Calculated properties

- Sc4O5 (scandium oxide) in I4/m: the RPA on the bulk modulus (on r2SCAN's orbitals) bulk modulus in the random-phase approximation 170 GPa
- Y-Ni-Zn compound YNiZn4 in Cccm: the RPA on the bulk modulus (on r2SCAN's orbitals) bulk modulus in the random-phase approximation 99 GPa
- TiV3C4 (titanium vanadium carbide) in R-3m: the RPA on the bulk modulus (on r2SCAN's orbitals) bulk modulus in the random-phase approximation 292 GPa
- ZrNb3C4 in R-3m: the RPA on the bulk modulus (on r2SCAN's orbitals) bulk modulus in the random-phase approximation 294 GPa
- SrCaHf2O6 in Pmc21: the RPA on the bulk modulus (on r2SCAN's orbitals) bulk modulus in the random-phase approximation 171 GPa
- Ta5CN4 in P-6m2: the RPA on the bulk modulus (on r2SCAN's orbitals) bulk modulus in the random-phase approximation 349 GPa
- HfSb (hafnium antimonide) in P213: the RPA on the bulk modulus (on r2SCAN's orbitals) bulk modulus in the random-phase approximation 120 GPa
- TaMo2GaB4 (tantalum molybdenum gallium boride) in Pmmm: the RPA on the bulk modulus (on r2SCAN's orbitals) bulk modulus in the random-phase approximation 270 GPa
- Ni2GaAs in Pmn21: the RPA on the bulk modulus (on r2SCAN's orbitals) bulk modulus in the random-phase approximation 134 GPa
- LiAlW2N4 (lithium aluminum tungsten nitride) in Pnnm: the RPA on the bulk modulus (on r2SCAN's orbitals) bulk modulus in the random-phase approximation 283 GPa
- Tc2ZnSi3 (technetium zinc silicide) in Amm2: the RPA on the bulk modulus (on r2SCAN's orbitals) bulk modulus in the random-phase approximation 212 GPa
- La3ScO6 (lanthanum scandium oxide) in R-3: the RPA on the bulk modulus (on r2SCAN's orbitals) bulk modulus in the random-phase approximation 137 GPa